Simulation summary

BaNd2CoO5 (Immm) by r2SCAN+U => ρ 6.94 g/cm³, formation energy with respect to competing phases -28 meV per atom
Cu2La3Pd3 (P-62m, No. 189) by r2SCAN meta-GGA => ΔEf -0.61 eV per atom
BaTh31 (Pm-3m, No. 221) by DFT (PBEsol) => shear elastic modulus 44 GPa, Young's modulus 105 GPa
AlCdSbTe (Pmn2_1, No. 31), (010) surface plane, against: Si by r2SCAN+rVV10 => semilocal ionization energy 5.02 eV, E_vac − E_CBM (semilocal DFT) 3.48 eV
cochromite (cobalt chromite), (100) surface plane by r2SCAN+U => work function φ 4.27 eV
Al2InP3 (Cc, No. 9) by a search for surface states (r2SCAN) (remark: may differ on a face or cut of like energy) => calculated extent of unoccupied surface states into the band gap 0.33 eV, calculated extension of filled surface states into the gap from the valence band edge 0.00 eV, calculated energy range of the band gap covered by surface states 0.34 eV
Cu2Ge3Hf3 (Cmcm, No. 63) by r2SCAN+rVV10 => total magnetic moment per atom 0.00 μB per atom
Sr3Al2O6 (tristrontium aluminate) (I-4, No. 82) by HSE06 hybrid DFT => ΔEf -3.04 eV per atom [measured: Sr3Al2O6 (Pa-3): formation enthalpy -3544.7 kJ/mol (298 K)]
cubic perovskite STO by HSE06 hybrid DFT => calculated Eg^dir 3.78 eV [measured: smallest direct gap 3.75 eV (cubic perovskite)]
AsSc2Se (P6_3/mmc, No. 194) by r2SCAN meta-GGA => shear elastic modulus 59 GPa, Young's modulus 145 GPa
cubic cadmium peroxide by HSE06 hybrid DFT => calculated Eg^dir 3.08 eV, calculated E_gap with SO coupling 3.06 eV, ρ 6.38 g/cm³, formation energy with respect to competing phases 177 meV per atom
VP2O7 (Fdd2) by r2SCAN+U => maximum local magnetic moment 0.72 Bohr magnetons, Js 0.00 T, energetic preference for ferromagnetism over the lowest-lying alternative ordering -1 meV per magnetic atom